Simulation summary

At the rev-vdW-DF2 level, MoO(OH)Cl2 adsorbed on Si-terminated t-MoSi2(112) shows a shortest interfacial Mo–Si bond, adsorbate Mo to surface Si of 2.52 Å, a nearest-neighbour distance from adsorbate Mo to surface Mo of 3.10 Å, a shortest interfacial Cl–Si bond, adsorbate Cl to surface Si of 2.18 Å, a shortest interfacial O–Si bond, adsorbate O to surface Si of 1.70 Å, a shortest interfacial O–Mo bond, adsorbate O to surface Mo of 2.14 Å and a d_max(Mo-Cl) within the adsorbate of 2.71 Å.